We ran r²SCAN+rVV10 on O3 adsorbed on bare monoclinic HfO2(-111) (coverage 0.76 per nm², intact) and found that its shortest O_ads–Hf_surf bond distance is 2.14 Å and its largest change in oxygen-oxygen bond length on adsorption is 0.125 Å.